Computed values

| Compound | Space group | Functional | Work function φ [eV] |
|---|---|---|---|
| orthorhombic Mo2RhB2(221) slab | Pnnm | r2SCAN meta-GGA | 4.9 |
| tetragonal Pt5Cd(001) slab | P4/mmm | r2SCAN meta-GGA | 3.4 |